Computed values

compound, space group, system, method, "average lattice thermal conductivity at 300 K for a grain size of 50 nm (BTE, HSE06, atomic mass of one element changed) [W/(m K)]"
Zn2TaN3, "Cmc21, No. 36", "temperature: 300, grain: 50, mass of: N, mass: 100.0", "Boltzmann equation in the hybrid HSE06, with N's mass set to 100", 7.57